[r²SCAN] W₂Rh₃Pt₃ [No. 6]: G-modulus = 111 GPa, E = 296 GPa, Poisson's ratio ν = 0.34, ρ = 17.9 g cm⁻³, B = 306 GPa, universal anisotropy index (5G_V/G_R + K_V/K_R − 6) = 0.40
[r²SCAN] Ba₄PtAg₂ [No. 12]: G-modulus = 10.6 GPa, E = 27.2 GPa, Poisson's ratio ν = 0.28, ρ = 5.69 g cm⁻³, B = 19.2 GPa, universal anisotropy index (5G_V/G_R + K_V/K_R − 6) = 0.83
[r²SCAN] MgMo₂Si₂ [No. 127]: G-modulus = 123 GPa, E = 302 GPa, Poisson's ratio ν = 0.23, ρ = 6.24 g cm⁻³, B = 185 GPa, universal anisotropy index (5G_V/G_R + K_V/K_R − 6) = 0.03
[r²SCAN+rVV10] Er₇IrI₁₂ [No. 148]: G-modulus = 15.1 GPa, E = 37.1 GPa, Poisson's ratio ν = 0.23, ρ = 6.64 g cm⁻³, B = 22.5 GPa, universal anisotropy index (5G_V/G_R + K_V/K_R − 6) = 0.21